a mean-field microkinetic model on r2SCAN+rVV10//rev-vdW-DF2 (worse than guessing on published processes) run on RhSi growth on the Si-terminated (011) surface of MnP-type RhSi (lattice parameters b < a < c) by thermal ALD with Rh(CH2CHCH2)3 first and SiH2I2 second, doses: 10 Pa for 2 s then 100 Pa for 10 s, with 5 s purges (remark: this model missed its lab check; growth from the precursor alone may be false; the precursor already loosens a ligand as it lands; the model has no sink for the precursor's carbon, so any that stays limits growth; near this end, the deposit may be partly another silicide or the metal) finished: onset temperature of the ALD window in a scan from 50 to 400 °C = 100 °C
rev-vdW-DF2//r2SCAN+rVV10 run on O3 on GaN(10-10) capped by one F per surface Ga and one H per surface N, 1.01 intact molecules per nm² (remark: not checked against measurements) finished: E_slab+ads − E_slab − E_ads,free = -0.36 eV
HSE06 on r2SCAN geometries run on In-Ga-Zn oxide (amorphous, 1:3:2 metal atomic ratio), Zn atom (bonded to 5 O; 3.30 Å from the defect) at an O vacancy holding one H (charge -1; as H on metal; the missing O was bonded to 2 Ga and 1 Zn; nearest metals Ga at 1.6 Å, Zn at 1.7 Å, Ga at 1.9 Å, Ga at 2.9 Å and Zn at 3.4 Å) (remark: such values missed their lab check; a learned potential made the glass; it may ionize in a larger cell; metals trap two of the electrons, and in HSE06 such forms are almost never as stable as charge +1) finished: ⁶⁷Zn C_Q = 23.6 MHz
transition-state theory with Eckart tunneling on PBE0-D3(BJ)//ωB97X-D3(BJ) run on gas-phase abstraction Cu(P(CH3)3)(acac) + O → Cu(CH3C(O)CHC(CH2)O)(P(CH3)3) + OH, acac: acetylacetonate (remark: not checked against measurements; overstated, as the saddle lies below the reactants; the pair may be trapped as a complex) finished: log10 of the high-pressure-limit rate constant (cm³ molecule⁻¹ s⁻¹) at 100 °C = -9.2, log10 of the high-pressure-limit rate constant (cm³ molecule⁻¹ s⁻¹) at 200 °C = -9.2, log10 of the high-pressure-limit rate constant (cm³ molecule⁻¹ s⁻¹) at 300 °C = -9.3, log10 of the high-pressure-limit rate constant (cm³ molecule⁻¹ s⁻¹) at 400 °C = -9.5
hybrid DFT (HSE06) run on α-quartz SiO2 (space group P3221), Al on Si's site next to interstitial Cu, in its lowest form at each charge (remark: the supercell may bias an open shell's anisotropy; not checked against measurements) finished: change in charged-state formation energy at E_F = VBM, q = +1, hydrostatic ΔV/V = -1.5% = 42 meV, change in charged-state formation energy at E_F = VBM, q = +1, hydrostatic ΔV/V = +1.5% = -33 meV, formation energy at -2% (001) biaxial strain relative to the unstrained crystal, charge state +1, Fermi level at the valence band maximum = 162 meV, formation energy at +2% (001) biaxial strain relative to the unstrained crystal, charge state +1, Fermi level at the valence band maximum = -120 meV, change in defect formation energy at -1% strain under uniaxial stress along [100] for charge state +1, most favorable orientation, Fermi level at the VBM = 15 meV, change in defect formation energy at +1% strain under uniaxial stress along [100] for charge state +1, most favorable orientation, Fermi level at the VBM = -59 meV
hybrid DFT (HSE06) run on ordered Mg0.5Zn0.5O (space group No. 26), Na atom occupying a Zn lattice site (Na(Zn)), ordered phase of the alloy finished: distance between Na and its nearest neighbor O in the +1 charge state = 2.10 Å, Na off-site displacement, q = +1 = 0.40 Å, distance between Na and its nearest neighbor O in the 0 charge state = 2.14 Å, Na off-site displacement, q = 0 = 0.09 Å, distance between Na and its nearest neighbor O in the -1 charge state = 2.18 Å, Na off-site displacement, q = -1 = 0.03 Å
r2SCAN+rVV10 run on monoclinic Hf0.5Zr0.5O2 (P21/c) alloyed with La and P at 9.38% and 9.38% of the metal sites, respectively, unstressed, disorder represented by a single Hf13Zr13La3P3O64 quasirandom cell (remark: not checked against measurements) finished: B_VRH = 150 GPa, polycrystalline shear modulus in the Hill approximation = 53 GPa
rev-vdW-DF2 run on CH2* dissociation to CH* + H* at the (100) surface of iridium (remark: this method missed its lab check) finished: E_a from the adsorbed reactant = 0.28 eV
HISS run on interstitial O near the interface of SiO2 on the polar faces of 4H-SiC, 2.0 Å into the amorphous SiO2 from interface 2, the C face, (000-1), of 4H-SiC against SiO2, bonded to 1 O + 1 Si at charge 0, bonded to 2 Si at charge -2, Fermi level at the VBM of 4H-SiC, against O2 molecules (remark: one site in one model; its rebonding leaves an atom further out short of a bond; its depth differs with its charge; not checked against measurements) finished: ΔE_f, charge state -1 = 2.71 eV
RPBE on rescaled r2SCAN geometries run on additional O atom in a-Mo36Si18N46, in a single cell, highest saddle point of the easiest unbounded migration path, Mo neighbours at 1.91, 1.98, 2.03, 2.04 Å, ZPE-uncorrected (remark: not checked against measurements; the glass itself settled at a saddle, which makes this unsure; for H in metallic glasses such barriers are mostly above the measured ones; a learned potential made the glass) finished: per-atom activation energy of the permeation coefficient with spin-triplet O2 gas as the reference = 0.16 eV
transition-state theory on HSE06//r2SCAN+rVV10 with r2SCAN+rVV10's prefactor run on single Ta adatom on monolayer h-BN under 1.5% of biaxial tension (remark: the same calculation in r2SCAN+rVV10 missed its lab check on barriers; functionals disagree on its spin) finished: adatom hop rate per path along the easy diffusion direction at 25 °C = 1.3e+08 s⁻¹, adatom hop rate per path along the easy diffusion direction at 100 °C = 6.7e+08 s⁻¹, adatom hop rate per path along the easy diffusion direction at 250 °C = 4.3e+09 s⁻¹, adatom hop rate per path along the easy diffusion direction at 400 °C = 1.2e+10 s⁻¹
RPBE run on Nb monomer on Zr(0001) (remark: the same calculation in r2SCAN+rVV10 missed its lab check on metal adatoms; the program warned about an electronic state; the slab's magnetism may be an artefact) finished: adsorption energy relative to the free atom (negative = bound) = -4.594 eV